Simulation summary

| Compound | Case | Method | Remark | Result |
|---|---|---|---|---|
| hydroxylated (001) face of monoclinic-phase HfO2 bearing 7.6 bridging OH groups per square nanometer | Al atom (in CH3AlCl; bonded to C and Cl, and to 3 O of the surface) of the adsorbed product of the step O-H* + AlMe2Cl → O-AlMeCl* + CH4, 0.95 nm⁻² coverage | r2SCAN ΔSCF on r2SCAN+rVV10 geometries | not checked against measurements; the product may have lower forms | core-level Al 2p3/2 binding-energy shift (relative to Al bonded to 2 C and Cl in gaseous AlMe2Cl) -1.85 eV; initial-state part of the Al 2p3/2 shift (relative to Al bonded to 2 C and Cl in gaseous AlMe2Cl) -0.52 eV; final-state (screening) part of the Al 2p3/2 shift (relative to Al bonded to 2 C and Cl in gaseous AlMe2Cl) -1.33 eV |
| α-cristobalite SiO2(101) with 4.9 Cl per nm² | Al atom (in C2H6Al; bonded to 2 C, and to Cl of the surface) of reacted AlMe3 (split into C2H6AlCl (with Cl from the slab, with no bond to the surface) and CH3 (on Si)), coverage 0.61 per nm² | HSE06 ΔSCF on r2SCAN+rVV10 geometries | not checked against measurements; other products may be lower | core-level Al 2p3/2 binding-energy shift (relative to Al bonded to 3 C in gaseous AlMe3) 0.04 eV |